When CaTlSeI (R3m) is calculated with r2SCAN, the mean electronic relative permittivity is 5.222, the long-wavelength refractive index (mean over directions) is 2.285 and the birefringence (extraordinary less ordinary index) is 0.052.
We ran SOGGA11 on CsNa2SbSe3S (Cm) and found that its mean electronic relative permittivity is 3.750 and its long-wavelength refractive index (mean over directions) is 1.937.
When TaPO5 (P4/nmm) is calculated with r2SCAN+D3(BJ), the mean electronic relative permittivity is 3.716, the long-wavelength refractive index (mean over directions) is 1.928 and the birefringence (extraordinary less ordinary index) is 0.053.
When CsCaBr3 (P4/mbm) is calculated with PBEsol, the mean electronic relative permittivity is 3.161, the long-wavelength refractive index (mean over directions) is 1.778 and the birefringence (extraordinary less ordinary index) is 0.009.